cubic AlN$_{3}$Zr$_{4}$ (Pm-3m) was studied in r2SCAN, where its volume equals 14.1 Å³/atom.
Within PET-OMat-S (machine-learned potential), tetragonal BiHfMg (P4/nmm) is found to have a bulk modulus of 60 GPa.